Within ωB97X-D3(BJ), gaseous CuCp(py)⁻ (doublet, anion of: (cyclopentadienyl)(pyridine)copper) is found to have a net Hirshfeld charge on the Cu atom of 0.37 e, a Hirshfeld charge of the cyclopentadienyl ligand of -0.69 e, a Hirshfeld charge on the pyridine ligand of -0.68 e, a Cu Hirshfeld spin population of 0.02, a Hirshfeld spin density on the cyclopentadienyl ligand of 0.00 and a Hirshfeld spin population on the pyridine ligand of 0.98. Within DFT-r2SCAN, an O atom (bonded to 1 In and 3 Zn; 3.74 Å from the defect) at interstitial H (charge -1; as a hydroxyl; nearest metals In at 2.5 Å, Zn at 2.7 Å, In at 2.8 Å, In at 2.8 Å and In at 3.1 Å) in amorphous In-Ga-Zn oxide (In:Ga:Zn = 2:1:3) (remark: not checked against measurements; a learned potential made the glass; it may ionize in a larger cell; metals trap two of the electrons, and in HSE06 such forms are almost never as stable as charge +1; includes a lasting rearrangement of the glass; without the cell's charged background, about 0.2 eV higher per unit of positive charge; with the core hole its sign may differ) is found to have an initial-state ΔBE(O 1s) vs. the O mean in the defect-free film of -0.12 eV and a ΔE_B(O 1s, initial state) with respect to the same site in the defect-free cell of 0.14 eV. Within ωB97M-V//ωB97X-D3(BJ), gaseous GaCl2(OSiMe3) (name: dichloro(trimethylsiloxo)gallium) (remark: not checked against measurements) is found to have a vertical IP of 10.34 eV, an adiabatic ionization energy of 9.31 eV, a vertical first electron affinity of 0.13 eV, an adiabatic EA of 1.67 eV and an anion vertical electron detachment energy (VEDE) of 3.20 eV. Within harmonic free energies on r2SCAN+rVV10//rev-vdW-DF2, atomic O adlayer on Pt(111) (surface cell area 1.29 nm²) (remark: rough, and ignores reactions) is found to have an equilibrium θ under O2 (10 Pa, 200 °C) of 7.0 per nm², an equilibrium θ under O2 (10 Pa, 300 °C) of 7.0 per nm² and an equilibrium θ under O2 (10 Pa, 400 °C) of 4.7 per nm².